DFT results

- the reaction SiCl2N(CH3)2* → SiClN(CH3)2* + Cl* on Si-terminated MnP-type RhSi(011) (axes b < a < c): r2SCAN+rVV10//rev-vdW-DF2 (remark: not checked against measurements) surface reaction energy ΔE, each adsorbate in its own cell -0.36 eV
- ionizing electron–SnH(SiH3) collision in the gas phase that yields the SnH cation, a neutral SiH3 fragment and 2 free electrons: B2GP-PLYP-D3(BJ)//ωB97X-D3(BJ) (remark: not checked against measurements) thermochemical threshold at 0 K 9.46 eV
- gaseous SiMe(CF3), name: methyl(trifluoromethyl)silicon: CCSD(T)//ωB97X-D3(BJ) (remark: not checked against measurements) IE_v 9.51 eV, adiabatic ionization energy (AIE) 9.00 eV, E(neutral) − E(anion) with both at the neutral equilibrium geometry 1.18 eV, vertical photodetachment energy of the anion 1.49 eV
- hexagonal wurtzite AlN containing boron on 16.7% of cation sites, arranged as whole columns along [0001], variable-cell relaxation to zero stress, Al40B8N48 supercell: r2SCAN meta-GGA longitudinal sound velocity v33^D 11.08 km/s
- rutile-type TiO2 with 4 substitutional F on the O sublattice and 1 vacancy on the Ti sublattice per 16-formula-unit cell, most stable of the configurations considered, sp. gr. P1, a ≤ b (ideal rutile axes), single domain at 0 K, cell fixed at its stress-free shape and volume: DFT-LDA (remark: the same calculation in r2SCAN+rVV10 missed its lab check; the cell is polar, so this may be a frozen ferroelectric's response; undoped rutile TiO2 comes out much too soft) large-signal εr (E ∥ c, ±1 MV/cm) 155, dielectric polarization induced by a c-axis bias of 1 MV/cm of the stiffer polarity 13.29 μC cm⁻², stored energy per unit volume at 1 MV/cm applied along c in the stiffer sense 6.19 J/cm³, field-induced polarization at 1 MV/cm along c (softer field polarity) 13.99 μC cm⁻², energy storage density at 1 MV/cm in the softer direction along the c axis 6.54 J/cm³
- a-InGaZnO4 model prepared by cooling at 3 K/ps, O atom (bonded to 2 Ga and 1 Zn; 3.41 Å from the defect) at an O vacancy holding one H (charge +1; as H on metal; the missing O was bonded to 2 In, 1 Ga and 1 Zn; nearest metals In at 2.1 Å, Zn at 2.2 Å, Ga at 2.2 Å, In at 2.8 Å and Ga at 3.3 Å): r2SCAN meta-GGA (remark: not checked against measurements; a learned potential made the glass; includes a lasting rearrangement of the glass; without the cell's charged background, about 0.2 eV higher per unit of positive charge; with the core hole its sign may differ) initial-state O 1s core-level shift (CLS) from the mean O binding energy in the defect-free film 0.11 eV, O 1s BE shift (initial state only, same atom, defective minus pristine) -0.04 eV
- aqueous cleavage of the Si-N bond of Si(NH2)2-NH in the ring Si(NH2)2NH(SiH2NH) (a cluster model of silicon nitride) by HF with H3O⁺, 1 M pre-complexed etchant, +3 explicit H2O, associative route: PBE0-D3(BJ)/SMD//B3LYP-D4 (remark: this method missed its lab check; the change with temperature is unreliable; ωB97M-V's Si-N barriers are far below those from measured etch rates) log10 of the Eyring rate constant per bond (s⁻¹) at 80 °C and 1 M preassociated etchant 10.3
- N on O's site near the interface of amorphous HfO2 on amorphous In3GaZn2O8, 6.4 Å into the amorphous In3GaZn2O8 from interface 1: HISS (remark: one site in one model; the glass itself may hold the carrier; includes a wider rearrangement of the stack; the same calculation in HSE06 missed its lab check) E(+2/0) − EV, with EV of amorphous In3GaZn2O8 2.48 eV, E(+2/-1) − EV, with EV of amorphous In3GaZn2O8 2.45 eV
- Mo(110) (clean surface), reaction benzotriazole → C6H4N3* + H* (by N-H scission), cell footprint 1.12 nm²: optB88-vdW//r2SCAN+rVV10 (remark: not checked against measurements) adsorbed-product state energy with respect to the isolated reactants (with annealing of the surface) -4.15 eV
- 3-layer stack of GaS in AbbA BccB CbbC stacking, anion positions in capital letters, lowest atomic plane first: r2SCAN+rVV10 (remark: not checked against measurements) mean on-site electrostatic potential of layer 2 with respect to that of layer 1 (layers labeled from the bottom) -4.2 mV, interlayer charge transfer (electrons moving from layer 1 up to layer 2) 0.50 ×10¹² cm⁻², mean on-site electrostatic potential of layer 3 with respect to that of layer 2 (layers labeled from the bottom) -5.9 mV, interlayer charge transfer (electrons moving from layer 2 up to layer 3) 0.02 ×10¹² cm⁻²
- (Al, Ta) co-doped rutile TiO2 with 1 Al and 1 Ta on Ti sites in 8 formula units, epitaxial (110) film at a biaxial strain of 0%, most stable of the arrangements tested, Cm phase: DFT-LDA (remark: not checked against measurements; for one orientation of the dopants) total-energy difference (strained minus stress-free cell) 0.0 meV per formula unit, mean in-plane stress (positive for tension) 0.0 GPa
- amorphous Al2O3 with 7.2 OH per nm², reaction O-[C4H12NSi]* + AlMe3 → O-AlMe2* + [C4H12NSi]Me (AlMe3 = trimethylaluminium) at a full inhibitor layer of bis(dimethylamino)dimethylsilane (bound by SiMe2(NMe2)2 + H* → SiC4H12N* + C2H7N; 1.8 per nm²), 1.11 nm² cell, gas at 10 Pa: transition-state theory on optB88-vdW//r2SCAN+rVV10 (remark: not checked against measurements; from a constrained structure, not a true saddle; one patch of a glass that a learned potential made; the slab has a lower form; with estimated vibrations) log10(net TOF / s⁻¹) at 150 °C, without competing reactions -10.6, log10(net TOF / s⁻¹) at 250 °C, without competing reactions -6.2, log10(net TOF / s⁻¹) at 350 °C, without competing reactions -5.0